DFT results

DFT-r2SCAN run on Gd2CrO6 in C2/c (remark: the magnetic order is undecided) finished: magnetic moment = 0.0 μB per atom
DFT-r2SCAN run on ordered Zr₀.₅Ti₀.₅In in I4/mmm finished: magnetic moment = 0.0 μB per atom
DFT-r2SCAN run on Ni₆Ga₂O₇ in Fm3̄m (remark: the magnetic order is undecided) finished: magnetic moment = 0.0 μB per atom
DFT-r2SCAN run on Ti₂Ag₂Al in I4/mmm finished: magnetic moment = 0.0 μB per atom
DFT-r2SCAN run on ordered Mg₀.₇₅Cd₀.₂₅S in Pm3̄m finished: magnetic moment = 0.0 μB per atom
r2SCAN0 run on Sr₇MgPt₈F₄₈ in R3̄ finished: magnetic moment = 0.0 μB per atom
DFT-r2SCAN run on Ag37Pb2 in P-3 finished: magnetic moment = 0.0 μB per atom
r2SCAN+U run on PdTi₂O₆ in P4₂/mnm finished: magnetic moment = 0.0 μB per atom
DFT-r2SCAN run on Sc₄Zr₂SiN₈ in C2/m finished: magnetic moment = 0.0 μB per atom
DFT-r2SCAN run on LiPa₂TaO₈ in C222₁ finished: magnetic moment = 0.0 μB per atom
r2SCAN+U run on Ba3BeV4(PO4)8 in P1 (remark: the magnetic order is undecided) finished: magnetic moment = 0.1 μB per atom
DFT-r2SCAN run on Ta2WSi2N6 in Cmcm finished: magnetic moment = 0.0 μB per atom